First-principles data

tetragonal AuCu4 [I4/m, tetragonal] by EAM (force field) => bulk elastic modulus 103 GPa
AlAsSe3 [C2/m] by r²SCAN+D3(BJ) => calculated min. direct gap 1.059 eV
cubic HfAgCuIn [F-43m, cubic] by HISS+SOC => DOS near E_F (about ±0.2 eV) 0.307 states/eV per atom, Fermi velocity averaged over the Fermi surface 7.915 10⁵ m/s
monoclinic AuAg4Sb [P2/m, monoclinic] by N12 => DOS near E_F (about ±0.4 eV) 0.283 states/eV per atom
tetragonal InAl2PAs2 [I-4m2, tetragonal], -3% uniaxial strain along [110] by TM => E(ε) − E(0) 4.166 meV/atom, stress along the uniaxial loading direction (positive for tension) -1.792 GPa
tetragonal SrMgZnGa2 [I-4m2, tetragonal], at 1 GPa by HSE06 (remark: without LO-TO splitting) => highest Γ-point phonon frequency 246 cm-1
orthorhombic BaNb2O6 [Pbam, orthorhombic] by PBEsol (remark: doubtful) => hole effective mass (harmonic mean over directions) 1.825 m_0
orthorhombic HfTi2Fe3Al6 [Imm2, orthorhombic] by PBEsol => ΔE_f -0.4 eV atom⁻¹